DFT-r2SCAN run on Pb(OH)2 (Cm) finished: E_form = -1.07 eV atom⁻¹; vs experiment: Pb(OH)2 (orthorhombic): formation enthalpy -514.6 kJ/mol (298 K)
DFT-r2SCAN run on LiAlF4 (P2_1/c) finished: calculated band gap = 8.80 eV
DFT-r2SCAN run on IrZn2 (P4/mmm), 193Ir Mössbauer spectrum finished: δ(Ir) relative to metallic Ir = -0.15 mm/s
r2SCAN+U run on FeSeO4 (Pmn2_1) finished: mean Fe spin moment together with the spin it induces in its surroundings = 4 Bohr magnetons
DFT-r2SCAN run on Cu6TeSe2 (C2/c) finished: electron effective mass m* = 0.28 m0
DFT-r2SCAN run on Ba2CuZn (Amm2) finished: plasma frequency = 3.19 eV, Fermi velocity vF (rms) = 4.26 ×10⁵ m/s, figure of merit ρ0λ = 21.5 ×10⁻¹⁶ Ω m², ωp,min = 2.64 eV, highest plasma frequency ωp in any direction = 3.61 eV, ρλ along the most favorable axis = 17.8 ×10⁻¹⁶ Ω m²
DFT-r2SCAN run on Sc6CoGa2 (P-62m) finished: shortest Sc–Co bond length = 2.60 Å, shortest Sc–Ga bond length = 2.96 Å
r2SCAN+rVV10 run on C14H14N2O (P-1) finished: rigidity modulus = 5.8 GPa, Young's modulus (Y) = 15.2 GPa, Poisson coefficient = 0.30, calculated density = 1.38 g/cm3, bulk modulus = 11.8 GPa, universal anisotropy index (5G_V/GR + KV/KR − 6) = 2.4
DFT-r2SCAN run on CsCl-type CaTl (Pm-3m) finished: reflectance at 450 nm = 45 %, reflectance at 550 nm = 65 %, reflectance at 633 nm = 79 %, reflectance at 650 nm = 80 %
DFT-r2SCAN run on Y3Ni7Ga2 (R-3m) finished: rigidity modulus = 62.5 GPa, Young's modulus (Y) = 162 GPa, Poisson coefficient = 0.30, calculated density = 7.61 g/cm3, bulk modulus = 133 GPa, universal anisotropy index (5G_V/GR + KV/KR − 6) = 0.21
r2SCAN shifted to the HSE06 gap run on Ag3SF (C2/m) finished: index of refraction for a-polarized light (589 nm) = 2.78, refractive index at 589 nm normal to the ab plane = 3.07, b-axis refractive index at 589 nm = 3.16
DFT-r2SCAN run on LaNi2AsN (Cmcm) finished: ρλ product along the least favorable axis = 21.4 ×10⁻¹⁶ Ω m²
DFT-r2SCAN run on NaTcF6 (R-3) finished: local magnetic moment on Tc = 1.10 Bohr magnetons, local magnetic moment on F = 0.05 Bohr magnetons
DFT-r2SCAN run on Ba2NpO4 (I4/mmm) finished: electron effective mass m* = 1.20 m0
DFT-r2SCAN run on SrRhGa (P4/nmm) finished: shortest Rh–Ga bond length = 2.51 Å, shortest Sr–Rh bond length = 3.16 Å
DFT-r2SCAN run on Ca8In2Sn (C2/m) finished: rigidity modulus = 17.8 GPa, Young's modulus (Y) = 43.9 GPa, Poisson coefficient = 0.23, calculated density = 3.03 g/cm3, bulk modulus = 26.9 GPa, universal anisotropy index (5G_V/GR + KV/KR − 6) = 0.94
DFT-r2SCAN run on LaNiRhGa2 (P4/nmm) finished: spectral extent of optical hyperbolicity = 0.00 eV, ⟨ε2^inter⟩ (800–2500 nm) = 37
DFT-r2SCAN run on Tb6Mn23 (Fm-3m) finished: cell volume per atom = 17.9 Å3/atom
DFT-r2SCAN run on Pd7SnBi2P2 (I4/mmm) finished: D(EF) = 0.33 per eV per atom
DFT-r2SCAN run on WMnPt2 (P4/mmm) finished: wavelength of the dip in R(λ) = 490 nm, reflectance R(λ_dip) = 55 %
DFT-r2SCAN run on Fe3Rh (Fm-3m) finished: Fe 3d contribution to N(EF) in states per eV per Fe atom = 0.24, Rh 4d contribution to N(EF) in states per eV per Rh atom = 0.19
r2SCAN+rVV10 run on Sn3TeSe3 (P2_1/m) finished: average Bader charge of Sn = 0.96 e, average Bader charge of Te = -0.61 e, average Bader charge of Se = -0.76 e
DFT-r2SCAN run on Pd9CuBi2 (P4/mmm) finished: cell volume per atom = 16.2 Å3/atom
DFT-r2SCAN run on Pd9AgAl2 (P4/mmm) finished: real part of the dielectric function at 633 nm = -11, dielectric loss factor ε″ at 633 nm wavelength = 22
DFT-r2SCAN run on Sc5Au2Si2 (Cmce) finished: interband contribution to ε2 at 0.5 eV = 65, interband contribution to ε2 at 0.75 eV = 50, interband contribution to ε2 at 1 eV = 35, interband contribution to ε2 at 1.25 eV = 22, interband contribution to ε2 at 1.5 eV = 17, interband contribution to ε2 at 2 eV = 15
DFT-r2SCAN run on ordered Mg1.5Zn1.5In4 (Immm) finished: D(EF) = 0.36 per eV per atom
DFT-r2SCAN run on DyCd2SbO6 (R3) finished: electron effective mass m* = 0.30 m0
r2SCAN+U run on FeAl2TeO8 (Cmmm) finished: hole effective mass along a = 1.3 m0, mh* along b = 1.6 m0, effective mass of holes in the c direction = 1.9 m0
r2SCAN+U run on La2CuPtO6 (P2_1/c) finished: VBM offset between the two spin channels = 0.01 eV, conduction band edge splitting ΔEc between spin channels = 1.34 eV
r2SCAN+rVV10 run on NaAgC5O5·2H2O (Pbcm) finished: effective mass of holes in the c direction = 1.7 m0, mh* along b = 7.2 m0
DFT-r2SCAN run on RbCON4H (P-1) finished: energy separation ΔE to the next valence band = 0.09 eV
r2SCAN shifted to the HSE06 gap with spin–orbit coupling run on Na2PbHf3O8 (R3m) finished: refractive index at 589 nm (E ⊥ c) = 2.03, c-axis refractive index at 589 nm = 1.91